First-principles data

HSEsol gives a two-dimensional crystal of BiSbSe$_{2}$Te a computed E$_{g}$^dir of 1.724 eV.